- K3C4S [No. 156]: r2SCAN+rVV10 least plasma energy over polarisations 0.05 eV, ratio of the second-greatest to the greatest of the three principal plasma energies 1, share of sunlight that a flat surface absorbs 65 %, transmittance of daylight through a film 10 nm thick 96 %, plasmonic quality −ε1/ε2 at 1064 nm 0.95, reflectance at 1064 nm 64 %
- CaTm5MgS8 [Immm]: r²SCAN least plasma energy over polarisations 4.07 eV, ratio of the second-greatest to the greatest of the three principal plasma energies 0.96, share of sunlight that a flat surface absorbs 53 %, transmittance of daylight through a film 200 nm thick 11 %, plasmonic quality −ε1/ε2 at 555 nm 0.00, reflectance at 555 nm 7 %
- half-Heusler MgAuSn [F-43m]: r²SCAN least plasma energy over polarisations 6.79 eV, ratio of the second-greatest to the greatest of the three principal plasma energies 1, share of sunlight that a flat surface absorbs 34 %, transmittance of daylight through a film 10 nm thick 69 %, plasmonic quality −ε1/ε2 at 633 nm 1.38, reflectance at 633 nm 63 %
- LaPt2O4 [No. 131]: r²SCAN least plasma energy over polarisations 0.92 eV, ratio of the second-greatest to the greatest of the three principal plasma energies 1, share of sunlight that a flat surface absorbs 55 %, transmittance of daylight through a film 10 nm thick 90 %, plasmonic quality −ε1/ε2 at 633 nm 0.00, reflectance at 633 nm 30 %
- Ac4AsS3 [No. 12]: r²SCAN least plasma energy over polarisations 4.78 eV, ratio of the second-greatest to the greatest of the three principal plasma energies 0.95, share of sunlight that a flat surface absorbs 42 %, transmittance of daylight through a film 200 nm thick 13 %, plasmonic quality −ε1/ε2 at 555 nm 0.00, reflectance at 555 nm 4 %
- K2GeH2 [P-1]: r²SCAN least plasma energy over polarisations 1.48 eV, ratio of the second-greatest to the greatest of the three principal plasma energies 0.74, share of sunlight that a flat surface absorbs 68 %, transmittance of daylight through a film 200 nm thick 15 %, plasmonic quality −ε1/ε2 at 555 nm 0.00, reflectance at 555 nm 7 %